FeRh3Ga2 [P-3m1] by r2SCAN → volume 13.4 Å³/atom